DFT results

PBEsol predicts that one adsorbed Zr atom on an Mo(110) substrate (remark: the same calculation in r2SCAN+rVV10 missed its lab check on metal adatoms) has an adatom binding energy relative to the free atom (negative = bound) of -6.685 eV. PBEsol gives a lone Pd adatom on a coherently strained 2 ML Pd overlayer on Ru(0001) (remark: the same calculation in r2SCAN+rVV10 missed its lab check on metal adatoms; the added element's arrangement is assumed) an adatom binding energy relative to the free atom (negative = bound) of -3.152 eV.